Computed values

With r2SCAN+rVV10, we obtain for a tetragonal P4mm BaTiO3(001) ferroelectric capacitor with Pt(001) electrodes under short-circuit boundary conditions (17 cation planes thick, ending in BaO, fcc Pt strained to fit the film, abrupt single-domain model, with La in place of all the outermost cations at its top interface, polarized away from the top interface, reached by spontaneous reversal from the opposite polarity) (remark: not checked against measurements) a shift of the top interface's electron barrier from the stoichiometric interface's (with the stoichiometric capacitor polarized the opposite way) of -0.02 eV.
Calculations on a zero-bias junction of w-AlN(0001) with Ti-terminated TiN(111) on both sides (8 cation planes thick, rock-salt TiN strained to fit the film, abrupt single-domain model, with 1/3 N removed for each outermost cation at its top interface, polarized toward the top interface) with PBEsol on r2SCAN+rVV10 geometries (remark: not checked against measurements; sensitive to spin; sensitive to spin in the reference capacitor) yield a shift in the top-electrode electron injection barrier, referenced to the stoichiometric interface of -0.59 eV.